crystal & system & functional & remark & thermodynamically stable charge state with E$_{F}$ at the valence band maximum of amorphous Si$_{3}$N$_{4}$ [e] & stable charge state with the Fermi level at the conduction band minimum of a-Si$_{3}$N$_{4}$ [e] \\
\hline
an N vacancy near the interface of amorphous Al2O3 on amorphous Si3N4 & 1.8 Å into the amorphous Si3N4 from interface 2, at a site bonded to 3 Si & TASK & one site in one model; shallow levels aren't counted & 3 & -1 \\
gallium on the silicon site near the SiO$_{2}$/Si$_{3}$N$_{4}$ interface & d = 1.1 Å from interface 2 into a-SiO$_{2}$, first shell 1 N / 3 O & DFT-HSE06 & one site in one model; shallow levels aren't counted & 0.00 & -1 \\